Calculated properties

trigonal FeC6Sn2N6 (space group #147) / r2SCAN+D3(BJ) / mean atomic volume: 15.7 A^3/atom
Ba2MnSi3 (space group Fmmm) / SevenNet-0 (machine-learned potential) / mean atomic volume: 26.1 A^3/atom